Q: What does r²SCAN+U+rVV10 give for Mn11ZrSi16O48 in C222, no. 21?
A: The mass density is 3.98 g cm⁻³.